DFT results

Calculations on a free-standing HfO₂ slab (parent phase: polar orthorhombic Pca21, orientation: (111), cation layers: 6) (polarization along c, 1 OH⁻ added on the face P points toward and 1 H⁺ on the face it points away from, 2 Al replacing Hf with 1 O vacancy per 45 Å² cell, dopants in the first cation layer of the face P points toward) with PBEsol on r2SCAN+rVV10 geometries (remark: not checked against measurements; includes a lasting rearrangement of the host; sensitive to the arrangement of H) yield a doping-induced shift of the vacuum level at the positive polar face relative to that at the negative polar face of 0.24 eV.
Calculations on a free-standing ZrO₂ slab (parent phase: polar orthorhombic Pca21, orientation: (001), cation layers: 6) (polar along c, 1×2 in-plane supercell, 2 ion pairs adsorbed (OH⁻ on the positive side, H⁺ on the negative side), 1 substitutional barium on zirconium sites and 1 oxygen vacancy per 53 Å² supercell, dopants in the cation plane nearest the negative polar surface) with LDA on r2SCAN+rVV10 geometries (remark: not checked against measurements; includes a lasting rearrangement of the host; sensitive to the arrangement of H) yield a doping-induced shift of the vacuum level at the positive polar face relative to that at the negative polar face of -0.58 eV.
With r2SCAN on r2SCAN+rVV10 geometries, we obtain for a free-standing ZrO₂ slab (parent phase: polar orthorhombic Pca21, orientation: (001), cation layers: 6) (polar axis c, 1×2 cell, with 2 × (OH⁻ added on the positive face and H⁺ added on the negative face), doped with 1 N for O and 1 F for O per 53 Å² cell, dopants in the outermost cation layer at the polarization's negative face) (remark: not checked against measurements; sensitive to the arrangement of H) a doping-induced shift of the vacuum level at the positive polar face relative to that at the negative polar face of -0.75 eV.
With r2SCAN on r2SCAN+rVV10 geometries, we obtain for a slab model of the monoclinic Hf₀.₅Zr₀.₅O₂ (1̄11) surface (P21/c, free-standing, 6 cation layers) (Hf and Zr in alternate planes, with 2 H2O taken up on each face, doped with 2 Gd for Hf and 1 O vacancy per 44 Å² cell, dopants in the middle layers) (remark: not checked against measurements; sensitive to the arrangement of H; its sign can depend on which middle layer the dopants took) a doping-induced change in the vacuum-level step (face with the higher undoped vacuum level minus face with the lower) of 0.46 eV.
Calculations on a freestanding (101)-oriented tetragonal Hf₀.₅Zr₀.₅O₂ (P42/nmc) thin film with a thickness of 6 cation layers (indexed on a 3.6 × 3.6 × 5.2 Å cell, Hf and Zr in alternate planes, with 2 H2O taken up on each face, doped with 2 N for O and 1 O vacancy per 45 Å² cell, dopants in the outermost cation layer at the face with the higher vacuum level before doping) with LDA on r2SCAN+rVV10 geometries (remark: not checked against measurements; sensitive to the arrangement of H) yield a doping-induced change in the vacuum-level step (face with the higher undoped vacuum level minus face with the lower) of -0.60 eV.
Calculations on a free-standing (001) film of 6 cation layers cut from monoclinic (P21/c) Hf0.5Zr0.5O2 (Hf and Zr in alternate planes, 2×1 cell, bare, doped with 1 Ba for Hf and 1 O vacancy per 53 Å² cell, dopants in the middle layers) with PBEsol on r2SCAN+rVV10 geometries (remark: not checked against measurements; its sign can depend on which middle layer the dopants took) yield a doping-induced change in the vacuum-level step (face with the higher undoped vacuum level minus face with the lower) of -0.56 eV.
Calculations on a free-standing (111) film of 6 cation layers cut from polar orthorhombic (Pca21) ZrO2 (polar axis c, 1×2 cell, with 2 × (OH⁻ added on the positive face and H⁺ added on the negative face), doped with 2 La for Zr and 1 O vacancy per 92 Å² cell, dopants in the middle layers) with r2SCAN on r2SCAN+rVV10 geometries (remark: not checked against measurements; sensitive to the arrangement of H; its sign can depend on which middle layer the dopants took) yield a doping-induced shift of the vacuum level at the positive polar face relative to that at the negative polar face of -0.79 eV.
With r2SCAN on r2SCAN+rVV10 geometries, we obtain for a freestanding (101)-oriented tetragonal Hf₀.₅Zr₀.₅O₂ (P42/nmc) thin film with a thickness of 6 cation layers (indexed on a 3.6 × 3.6 × 5.2 Å cell, Hf and Zr in alternate planes, with 2 H2O taken up on each face, doped with 1 Si for Hf per 45 Å² cell, dopants in the middle layers) (remark: not checked against measurements; sensitive to the arrangement of H; its sign can depend on which middle layer the dopants took) a doping-induced change in the vacuum-level step (face with the higher undoped vacuum level minus face with the lower) of -0.08 eV.